DFT results

| Formula | Space group | Case | Functional | Remark | Result |
|---|---|---|---|---|---|
| LaSi2P6 | No. 36 | S dopant on a P site (S_P), 8b (0.21, 0.12, 0.04) | HSE06 hybrid DFT | further charges may be stable | charge-state transition level (+/-) referenced to the VBM 1.30 eV; charge-state transition level (+/-) under the CBM 0.15 eV |
| Er2Mn2O7 | No. 227 | (211)-oriented surface, top layer half a layer of ErMn, then 2 O, from the bulk band edges | r2SCAN+U | 4f levels left out | ionization potential 6.18 eV |
| CdAlAsSe | No. 160 | Si dopant on an Al site (Si_Al), at the defect's most favorable μ limit | r2SCAN+rVV10 with HSE06 band edges | - | formation energy for EF in the middle of the band gap 0.41 eV |
| WCoP | No. 62 | dilute Cu impurity | r2SCAN meta-GGA | it replaces W; with a chemical potential of 0.0 eV for the replaced atom | heat of solution ΔH_sol from the pure element 0.44 eV |
| barium bismuth niobate | No. 139 | (110)-oriented surface, top layer half a layer of O, then BaBi2Nb2O3, from the bulk band edges | r2SCAN meta-GGA | - | E_vac − E_CBM 4.55 eV |
| Ba3InSe4Br | No. 140 | N dopant on a Se site (N_Se) | DD-RSH-CAM | - | charge-state transition level (0/-) referenced to the VBM 1.87 eV; charge-state transition level (0/-) under the CBM 1.86 eV |
| full-Heusler ScPt2Sn | - | (100)-oriented surface, top layer half a layer of Pt, then ScSn | r2SCAN meta-GGA | - | electron work function 4.51 eV |
| FeRhMnAl | No. 107 | substitutionally disordered alloy | r2SCAN meta-GGA | - | heat of formation -0.43 eV atom⁻¹ |